Formula & Space group & System & Functional & Average volume per atom [Å³ per atom] \\
\hline
LiTiRhPb & F-43m, no. 216 & +1% [001] uniaxial strain & DFT (PBEsol) & 15.8 \\
Zr2InN & P63/mmc & +1.5% uniaxial strain along [0001] & DFT (PBEsol) & 17.2 \\
TaNb₃As₂P₂ & Cm, no. 8 & - & MACE-MPA-0 (machine-learned potential) & 16.5 \\
Ag₄Au₂TaNbSe₄S₄ & Pmm2, no. 25 & - & DFT (PBEsol) & 26.7 \\
BaRh₃B₂ & P6/mmm, no. 191 & -1% (0001) biaxial strain & HSE06 hybrid DFT & 13.6 \\
ZrTa3Si4Te4 & I4mm & - & rVV10 & 22.1 \\
Ta₃AuZn₂ & P4/mmm, no. 123 & - & HSE06 hybrid DFT & 16.4 \\
Mg₂LuAg & F-43m, no. 216 & - & SevenNet-l3i5 (machine-learned potential) & 21.8 \\
Nb₃Ta₂Mo₄ & P-3m1, no. 164 & - & rev-vdW-DF2 & 16.7 \\
ZnYSn₂ & P4/mmm, no. 123 & - & r²SCAN+SOC & 23.2 \\
CsYS2 & P63/mmc & - & DFT (PBEsol) & 27.9 \\
Sn₂PbGeSe₂Te₂ & Pm, no. 6 & +1.6% (001) biaxial strain & r²SCAN+rVV10 & 30.0 \\